With r2SCAN+rVV10, we obtain for 2H-MoTe2 in P6_3/mmc a theoretical density of 7.57 g/cm³, a formation energy ΔE_cp relative to the most competing phases of -79 meV/atom and a cohesive energy (E_coh) of 3.98 eV atom⁻¹. Measurements on it find a density of 7.7 g/cm³ (hexagonal, 298 K) and a cohesive energy of 4.05 eV per atom (heats of formation).

With r2SCAN+rVV10, we obtain for HgGeS in P2_1/m a theoretical density of 6.97 g/cm³, a formation energy ΔE_cp relative to the most competing phases of 78 meV/atom and a cohesive energy (E_coh) of 2.73 eV atom⁻¹.

Calculations on ScBr3 in R-3c with r2SCAN+rVV10 yield a theoretical density of 4.19 g/cm³, a formation energy ΔE_cp relative to the most competing phases of 72 meV/atom and a cohesive energy (E_coh) of 4.05 eV atom⁻¹. When ScBr3 (R-3) is measured, the density is 3.91 g/cm³ (293 K) and the cohesive energy is 3.68 eV per atom (heats of formation).

Calculations on intermetallic Nb11Bi2 in I4/mmm with DFT (PBEsol) yield a theoretical density of 9.46 g/cm³, a formation energy ΔE_cp relative to the most competing phases of 21 meV/atom and a DOS at E_F of 1.00 per eV per atom.

With r2SCAN meta-GGA, we obtain for half-Heusler SnPtTh a theoretical density of 11.55 g/cm³, a formation energy ΔE_cp relative to the most competing phases of -110 meV/atom and a cohesive energy (E_coh) of 6.14 eV atom⁻¹.

With r2SCAN meta-GGA, we obtain for BeSc4B3O2 in P-6m2 a theoretical density of 3.88 g/cm³, a formation energy ΔE_cp relative to the most competing phases of 62 meV/atom, a cohesive energy (E_coh) of 6.10 eV atom⁻¹ and a DOS at E_F of 0.34 per eV per atom.

With r2SCAN+rVV10, we obtain for La4Si3 (lanthanum silicide) in I-43d a theoretical density of 5.27 g/cm³, a cohesive energy (E_coh) of 5.24 eV atom⁻¹ and a DOS at E_F of 0.031 per eV per atom.

With r2SCAN+rVV10, we obtain for Be3GeP2Te2 in P-4m2 a theoretical density of 4.40 g/cm³, a formation energy ΔE_cp relative to the most competing phases of 28 meV/atom and a cohesive energy (E_coh) of 3.85 eV atom⁻¹.

With r2SCAN meta-GGA, we obtain for Pa3Rh3Sb4 (protactinium rhodium antimonide) in I-43d a theoretical density of 11.15 g/cm³, a formation energy ΔE_cp relative to the most competing phases of -123 meV/atom and a cohesive energy (E_coh) of 5.51 eV atom⁻¹.

With r2SCAN meta-GGA, we obtain for Fe2Co2AlB4 in Immm a theoretical density of 6.52 g/cm³, a cohesive energy (E_coh) of 5.52 eV atom⁻¹ and a DOS at E_F of 0.25 per eV per atom.

With r2SCAN+rVV10, we obtain for Cs3SbTe4 in Pnma a theoretical density of 4.56 g/cm³, a formation energy ΔE_cp relative to the most competing phases of 7 meV/atom and a cohesive energy (E_coh) of 2.76 eV atom⁻¹.

With r2SCAN meta-GGA, we obtain for cristobalite-type BAsO4 in I-4 a theoretical density of 3.63 g/cm³, a formation energy ΔE_cp relative to the most competing phases of -60 meV/atom and a cohesive energy (E_coh) of 5.23 eV atom⁻¹. In experiments on BAsO4 (I-4), the density is 3.642 g/cm³ (tetragonal, calculated from X-ray cell).

Calculations on Mo2O in I41/amd with r2SCAN meta-GGA yield a theoretical density of 9.41 g/cm³, a formation energy ΔE_cp relative to the most competing phases of 514 meV/atom and a DOS at E_F of 0.62 per eV per atom.

With r2SCAN+rVV10, we obtain for NiAs-type BeTe a theoretical density of 5.91 g/cm³, a formation energy ΔE_cp relative to the most competing phases of 541 meV/atom, a cohesive energy (E_coh) of 3.12 eV atom⁻¹ and a DOS at E_F of 0.12 per eV per atom. As measured, BeTe (F-43m) has a cohesive energy of 661 kJ/mol (heats of formation). As measured, BeTe (zincblende, F-43m) has a density of 5.09 g/cm³ (calculated (X-ray) density).

Calculations on FeMn10Ge9N20 in I-4 with r2SCAN meta-GGA yield a theoretical density of 5.47 g/cm³, a formation energy ΔE_cp relative to the most competing phases of 27 meV/atom, a cohesive energy (E_coh) of 4.57 eV atom⁻¹ and a DOS at E_F of 0.23 per eV per atom.

With r2SCAN+rVV10, we obtain for Au2NbIrTe4 (gold niobium iridium telluride) in P2/m (NM calculation) a theoretical density of 8.92 g/cm³, a cohesive energy (E_coh) of 4.02 eV atom⁻¹ and a DOS at E_F of 0.636 per eV per atom.

Calculations on KVS2 in R-3m with r2SCAN meta-GGA yield a theoretical density of 3.07 g/cm³, a formation energy ΔE_cp relative to the most competing phases of 48 meV/atom and a cohesive energy (E_coh) of 4.18 eV atom⁻¹.

With r2SCAN meta-GGA, we obtain for MgGeAs2 in I-42d a theoretical density of 4.16 g/cm³, a formation energy ΔE_cp relative to the most competing phases of 7 meV/atom and a cohesive energy (E_coh) of 3.19 eV atom⁻¹.

With r2SCAN meta-GGA, we obtain for PmMgIr in P21/m a theoretical density of 9.38 g/cm³, a formation energy ΔE_cp relative to the most competing phases of -49 meV/atom and a DOS at E_F of 0.33 per eV per atom.

With r2SCAN+rVV10, we obtain for CrB-type SrGe a theoretical density of 4.69 g/cm³, a formation energy ΔE_cp relative to the most competing phases of -48 meV/atom, a cohesive energy (E_coh) of 3.74 eV atom⁻¹ and a DOS at E_F of 0.27 per eV per atom.

With r2SCAN meta-GGA, we obtain for Ti2Ru4BeSi (titanium ruthenium beryllium silicide) in I4_1/amd a theoretical density of 8.57 g/cm³, a formation energy ΔE_cp relative to the most competing phases of 94 meV/atom, a cohesive energy (E_coh) of 6.06 eV atom⁻¹ and a DOS at E_F of 0.81 per eV per atom.

With r2SCAN meta-GGA, we obtain for K3Au2 in P42/mnm a theoretical density of 4.94 g/cm³, a formation energy ΔE_cp relative to the most competing phases of 27 meV/atom, a cohesive energy (E_coh) of 2.14 eV atom⁻¹ and a DOS at E_F of 0.35 per eV per atom.

Calculations on In2S3 (indium sulfide) in I4_1/amd with r2SCAN meta-GGA yield a theoretical density of 4.50 g/cm³, a formation energy ΔE_cp relative to the most competing phases of -36 meV/atom and a cohesive energy (E_coh) of 3.50 eV atom⁻¹. Experimentally, it has a density of 4.613 g/cm³ (β, single crystal) and a cohesive energy of 3.45 eV per atom (heats of formation).

With r2SCAN meta-GGA, we obtain for Bi6MoO12 (bismuth molybdenum oxide) in R-3 a theoretical density of 8.75 g/cm³, a formation energy ΔE_cp relative to the most competing phases of 31 meV/atom and a cohesive energy (E_coh) of 4.29 eV atom⁻¹.

With r2SCAN+rVV10, we obtain for InAlTe2 in I-42d a theoretical density of 5.01 g/cm³, a formation energy ΔE_cp relative to the most competing phases of 93 meV/atom and a cohesive energy (E_coh) of 3.21 eV atom⁻¹.

Calculations on CaZnGaAs2 (calcium zinc gallium arsenide) in R-3m with r2SCAN meta-GGA yield a theoretical density of 4.92 g/cm³, a formation energy ΔE_cp relative to the most competing phases of 7 meV/atom and a cohesive energy (E_coh) of 3.21 eV atom⁻¹.

Calculations on BiTe2 in C2/m with r2SCAN+rVV10 yield a theoretical density of 7.34 g/cm³, a formation energy ΔE_cp relative to the most competing phases of 42 meV/atom, a cohesive energy (E_coh) of 2.70 eV atom⁻¹ and a DOS at E_F of 0.091 per eV per atom.

Calculations on SnAlSbTe in R3m with r2SCAN+rVV10 yield a theoretical density of 4.87 g/cm³, a formation energy ΔE_cp relative to the most competing phases of 90 meV/atom and a cohesive energy (E_coh) of 3.30 eV atom⁻¹.

With r2SCAN+rVV10, we obtain for Ti3Ru3AsP2 in Pnma a theoretical density of 7.68 g/cm³, a formation energy ΔE_cp relative to the most competing phases of 8 meV/atom, a cohesive energy (E_coh) of 6.01 eV atom⁻¹ and a DOS at E_F of 0.72 per eV per atom.

With r2SCAN+rVV10, we obtain for In2AuAgTe2Se2 in C2 a theoretical density of 6.52 g/cm³, a formation energy ΔE_cp relative to the most competing phases of 74 meV/atom, a cohesive energy (E_coh) of 3.17 eV atom⁻¹ and a DOS at E_F of 0.00 per eV per atom.

Calculations on Co3Mn7O11 (cobalt manganese oxide) in P2_1 with r2SCAN+U yield a theoretical density of 4.83 g/cm³ and a formation energy ΔE_cp relative to the most competing phases of 102 meV/atom.

Calculations on intermetallic NbMo2Al in Ama2 with r2SCAN meta-GGA yield a theoretical density of 8.16 g/cm³, a formation energy ΔE_cp relative to the most competing phases of 12 meV/atom, a cohesive energy (E_coh) of 5.59 eV atom⁻¹ and a DOS at E_F of 0.63 per eV per atom.